NiZr₆Sb₂ (P-62m); r²SCAN; enthalpy of formation -0.7 eV/atom
Zn2Si2SbAs3 (C2); r²SCAN; enthalpy of formation -0.2 eV/atom